Calculated properties

[HSE06] wurtzite GaN (P63mc), Na on Ga's site, charge 0, spin 1, about Cs symmetry, nucleus: Ga with 4 N at 1.87 to 1.98 Å, 3.96 Å from the atom with the most spin (remark: the isotropic part lacks core polarization): isotropic hyperfine parameter a(⁶⁹Ga) = -6.86 MHz, anisotropic part (A∥ − a_iso)/2 of the ⁶⁹Ga hyperfine interaction = 0.14 MHz